DFT results

r²SCAN+rVV10 run on Pm-3m CoAl(100) on 4H SiC(10-10) (remark: this method failed a lab check: work of separation) finished: interface separation energy = 4.27 J/m2
r²SCAN+rVV10 with HSE06 band edges run on HfSiO4(100) on BaTiSi3O9(0001) finished: valence band offset of HfSiO4 with respect to BaTiSi3O9 = -1.39 eV, conduction band offset of HfSiO4 with respect to BaTiSi3O9 = 0.833 eV
r²SCAN+rVV10 run on GeS(001) deposited on tetragonal ZrO2(100) finished: interface separation energy = 1.06 J/m2, shortest nearest-neighbor distance across the interface = 1.87 angstrom, dipole-induced potential shift at the interface = 0.695 eV
r2SCAN meta-GGA run on hexagonal TlLu4N3 in P6_3/mmc finished: lattice mismatch strain on ZnO(0001) (best symmetry-preserving match) = 4.5 %, minimal coincident interface area (MCIA) with ZnO(0001) at 2% tolerance = 118 Å², misfit strain for the best simple symmetry-preserving match to ZnO(0001) = 4.5 %, epitaxial strain on ZnO(0001) (best simple match) = 4.5 %
r²SCAN with HSE06 band edges run on Pb/BP(110) interface (remark: this method failed a lab check: a barrier's change between two contacts on one III–V crystal; this method failed a lab check: a barrier's change between two nitrides or other such compounds on Si or Ge) finished: n-type Schottky barrier height = 1.32 eV, p-type Schottky barrier height = 0.632 eV
r²SCAN+rVV10 run on I4/mcm Ba3TiS5(001) on R-3m CuGaO2(01-12) finished: interface separation energy = 0.878 J/m2, shortest nearest-neighbor distance across the interface = 2.31 angstrom, dipole-induced potential shift at the interface = -0.621 eV
r2SCAN meta-GGA run on Hf5GaSn3 in P63/mcm finished: calculated electronic band gap = 0.00 eV
r²SCAN+rVV10 with HSE06 band edges run on Pmn21 AgCu2PS4(010) on Pnma YCuS2(100) finished: valence band offset of AgCu2PS4 with respect to YCuS2 = 0.241 eV, conduction band offset of AgCu2PS4 with respect to YCuS2 = 0.0841 eV